First-principles data

Calculations on a defect pair of nitrogen replacing oxygen and nitrogen replacing oxygen in monoclinic HfO2 (ground-state structure at each charge state q) with DD-r2SCAN (remark: the spin is unsure; its two charges lie on unlike sites or axes; not checked against measurements) yield an ε(2+/3+) − E_v of 2.42 eV, a pressure coefficient of the (+3/+2) charge transition level with respect to the valence band edge of 4 meV/GPa and a pressure coefficient of E_C − ε(+3/+2) of 4 meV/GPa.
With HSE06 hybrid DFT, we obtain for a defect pair of zirconium replacing aluminum and chlorine replacing oxygen in sapphire (Al2O3) (ground-state structure at each charge state q) (remark: the pair may not be bound; not checked against measurements) an ε(1+/2+) − E_v of 5.48 eV, a pressure coefficient of the (+2/+1) charge transition level with respect to the valence band edge of 7 meV/GPa and a pressure coefficient of E_C − ε(+2/+1) of 44 meV/GPa.
With HSE06 hybrid DFT, we obtain for Mg on C's site next to S on C's site in C (Fd-3m) (in its lowest form at each charge) (remark: the spin is unsure) an ε(1+/2+) − E_v of 0.26 eV, a pressure coefficient of the (+2/+1) charge transition level with respect to the valence band edge of -8 meV/GPa and a pressure coefficient of E_C − ε(+2/+1) of 13 meV/GPa.
With DD-r2SCAN, we obtain for C on O's site next to Sr on Hf's site in HfZrO4 (Pc) (an ordered alloy, in its lowest form at each charge) (remark: its two charges lie on unlike sites or axes; not checked against measurements) an acceptor ionization energy (1-/0) of 3.54 eV, a pressure coefficient of the (0/-1) charge transition level with respect to the valence band edge of -7 meV/GPa and a pressure coefficient of E_C − ε(0/-1) of 21 meV/GPa.
With G₀W₀@r2SCAN + r2SCAN relaxation energies, we obtain for carbon replacing lanthanum in rhombohedral perovskite LaAlO3 (remark: r2SCAN misplaces the host's 4f levels; the host's gap may be too narrow; not converged with the cell's size; not checked against measurements) an ε(1-/1+) − E_v of 3.23 eV and an ε(2-/1-) − E_v of 4.73 eV.
With DD-r2SCAN, we obtain for tantalum replacing aluminum in aluminum nitride AlN (spin magnetic moments of 0 and 1 μB in charge states +2 and +1, respectively) an ε(1+/2+) − E_v of 3.79 eV and an E_c − ε(1+/2+) of 2.85 eV.
With HSE06 hybrid DFT, we obtain for a defect pair of a carbon self-interstitial and titanium replacing silicon in 4H-SiC (ground-state structure at each charge state q) (remark: not checked against measurements) an acceptor ionization energy (1-/0) of 2.24 eV, a pressure coefficient of the (0/-1) charge transition level with respect to the valence band edge of 12 meV/GPa and a pressure coefficient of E_C − ε(0/-1) of -10 meV/GPa.
With HSE06 hybrid DFT, we obtain for rhodium replacing titanium in ordered PbZr0.5Ti0.5O3 (R3m) (remark: less sure for a partly filled d or f shell; a charge may not be stable; the host's gap is unsure) an ε(1+/4+) − E_v of 0.24 eV and an E_c − ε(1+/4+) of 3.68 eV.
With r2SCAN meta-GGA, we obtain for Zn on Si's site next to interstitial Cr in diamond cubic Si (Fd-3m) (net spin 4 μB at charge 0 and 5 μB at charge -1) (remark: this method missed its lab check) an acceptor ionization energy (1-/0) of 0.66 eV and an E_c − ε(1-/0) of 0.11 eV.
With r2SCAN meta-GGA, we obtain for a defect pair of an oxygen vacancy defect and tin replacing indium in bixbyite In2O3 (In site with O coordination number 6 and average bond distance 2.19 Å, supercell moment 0 μB for charge +3, 1 μB for charge +2) (remark: one charge is never the lowest (negative U); the pair isn't bound at some charges; this method missed its lab check) an ε(2+/3+) − E_v of 1.36 eV and an E_c − ε(2+/3+) of 0.31 eV.
With DD-RSH-CAM, we obtain for indium replacing bismuth in alpha-Bi2Te3 (remark: spin-orbit coupling matters here, and is left out; a charge may not be stable; this method missed its lab check) an acceptor ionization energy (1-/0) of 0.69 eV and an E_c − ε(1-/0) of 0.00 eV.
With G₀W₀@r2SCAN + r2SCAN relaxation energies, we obtain for silver replacing boron in Al7BN8 (Cm) (chemically ordered alloy) (remark: less sure for a partly filled d or f shell; the host's gap may be too narrow; not converged with the cell's size; not checked against measurements) an ε(2-/1-) − E_v of 2.31 eV.
With DD-r2SCAN, we obtain for gold replacing tin in rutile SnO2 (P42/mnm) (spin magnetic moments of 0 and 1 μB in charge states +1 and 0, respectively) an ε(0/1+) − E_v of 2.29 eV and a donor ionization energy (0/1+) of 1.70 eV.